Computed values

When Ba2Ag3Zn4Ga (P-4m2) is calculated with r²SCAN, the mean Ba Bader volume is 27.0 Å^3, the mean Ag Bader volume is 25.2 Å^3, the mean Zn Bader volume is 19.5 Å^3 and the mean Ga Bader volume is 22.7 Å^3.